Simulation summary

FeMgSe [P-3m1] was studied in HSE06+D3(BJ), where its net moment equals 1.00 μB per atom.
Mg2BeZn2Te5 [I-4m2] (-0.8% uniaxial strain along [110]) was studied in HSE06 hybrid DFT (remark: doubtful: the cell may not be fully relaxed), where its volume equals 29.2 Å³ per atom.